Crystal, System, Theory, Ta-Br distance (breaking bond) [Å], MBO of the breaking Ta–Br bond, H-S distance (breaking bond) [Å], MBO of the breaking H–S bond, Forming Ta–S bond length [Å], MBO of the forming Ta–S bond
the transition state of the gas-phase protolysis TaBr5 + CH3SH → Ta(CH3S)Br4 + HBr, singlet path, ωB97X-D3(BJ), 2.91, 0.44, 1.94, 0.19, 2.46, 0.99